Computed values

We ran PBEsol on an Ag-for-Pd substitution (Ag(Pd)) (next to 12 Pd) in CoPd3 (P4/mmm, tetragonal) (1-in-24 replacement) and found that its density of states within about 0.4 eV of the Fermi level is 1.116 states/eV per atom, its spin polarisation near the Fermi level is -45.89 % and its largest spin moment on one atom is 2.067 μB.
We ran PBEsol on Sc4Rh3Cu (P4/mmm, tetragonal) (remark: without LO-TO splitting) and found that its highest zone-center phonon is 314 cm⁻¹.
When β1-Cu3Al (Fm-3m) is calculated with HSE06, the density of states within about 0.4 eV of the Fermi level is 0.219 states/eV per atom.
We ran PBEsol on La8SiGeP4Se2 (P-1, triclinic) and found that its volume is 27.5 Å³ per atom.
When Ti4ZnN2 (Cmcm, orthorhombic) is calculated with r2SCAN, the lattice constant a is 3.080 Å, the lattice constant b is 10.35 Å and the lattice constant c is 10.77 Å.
We ran HSE03 on a neutral Si vacancy in Ba3SiO (Imma) (30-atom cell) (remark: doubtful: the moment doesn't fit the electron count, so bands are partly filled on this k-mesh) and found that its theoretical gap between filled and empty levels is 0.000 eV, its net spin moment of the cell is 1.749 μB and its largest spin moment on one atom is 0.073 μB.
We ran r2SCAN on MgCd3S2Te2 (Cm, monoclinic) and found that its volume is 29.2 Å³ per atom.
When InGaSSe (Pmn21) is calculated with HSEsol, the theoretical smallest direct gap is 2.188 eV.
When a neutral P-site vacancy (V(P)) in BaTiP2S8 (P-3, trigonal) (36-site supercell) is calculated with rev-vdW-DF2, the net spin moment of the cell is 0.999 μB and the largest spin moment on one atom is 0.212 μB.
We ran PBEsol on Sc3Zr3MnAs2 (P31m, trigonal) and found that its density of states within about 0.4 eV of the Fermi level is 1.096 states/eV per atom.
We ran r2SCAN on MgZn3Ga2P2N8 (P1, triclinic) and found that its formation energy is -0.68 eV per atom.
We ran HSE06 on the (100) surface of GaAl4N2P3 (I-4m2, tetragonal) (thickness t = 7.2 Å) and found that its theoretical smallest direct gap is 1.269 eV.
We ran PBEsol on a Zn-for-In substitution (Zn(In)) in In4PAs2Sb (I-42m, tetragonal) (1-in-16 replacement) and found that its theoretical gap between filled and empty levels is 0.000 eV.
We ran r2SCAN on a Sn-for-Ni substitution (Sn(Ni)) in nickel tantalate (P42/mnm, tetragonal) (1-in-4 replacement) (remark: doubtful: the moment doesn't fit the electron count, so bands are partly filled on this k-mesh) and found that its net spin moment of the cell is 4.37 μB and its largest spin moment on one atom is 1.544 μB.
We ran PBEsol on the (110) surface of SrLaAgIn (F-43m, cubic) (thickness t = 11.0 Å) and found that its work function is 2.96 eV.
We ran HSE06 on neutral interstitial Bi (Bi(i)) in CsRbCa2Bi2 (P4mm, tetragonal) (24-site supercell) and found that its theoretical gap between filled and empty levels is 0.000 eV.
We ran PBEsol on a (100) film of Au8Ag3 (about 13 Å thick ({510} on the underlying cubic axes)) and found that its lattice constant a is 4.059 Å, its lattice constant b is 10.39 Å, its mean distance to the nearest neighbour is 2.821 Å and its height between the outermost atoms is 12.36 Å.
We ran r2SCAN on the (110) surface of Sc4TiAs5 (I4/m, tetragonal) (thickness t = 11.9 Å) and found that its surface energy is 1.15 J/m².
When Sc4BiSbS2 (C2/c) is calculated with HSE06, the theoretical band gap is 0.00 eV.
We ran SG4 on a neutral Hf-on-Zr antisite (15-fold site) in Hf3Zr7Ga3Sb3 (P-62m) (32-atom cell) and found that its density of states within about 0.4 eV of the Fermi level is 0.617 states/eV per atom.
We ran r2SCAN+D3(BJ)-ATM on an As-for-Se substitution (As(Se)) (site 4 of 5) in Hf2Zr2S3Se5 (P1, triclinic) (1-in-10 replacement) (remark: doubtful) and found that its net spin moment of the cell is 0.330 μB and its largest spin moment on one atom is 0.082 μB.
When the (100) surface of Ga3N2P (C2, monoclinic) (thickness t = 15.2 Å) is calculated with WC, the electron affinity is 4.43 eV.
We ran PBEsol on Sc6Ru5Co (Immm) and found that its density of states within about 0.4 eV of the Fermi level is 0.894 states/eV per atom.
When the (001) surface of monoclinic sodium antimony disulfide (C2/c, monoclinic) (thickness t = 11.3 Å) is calculated with PBEsol, the surface energy is 0.25 J/m².